Computed values

HISS run on (111)-oriented Hf6 In2 S1 surface (space group #225), 21.0 Å film (remark: doubtful: it includes the strain energy of another functional's geometry) finished: specific surface energy = 2.2 J/m2
vdW-DF2 run on (100)-oriented dicobalt boride surface (space group #140), 9.8 Å film (remark: doubtful: it includes the strain energy of another functional's geometry) finished: specific surface energy = 2.4 J/m2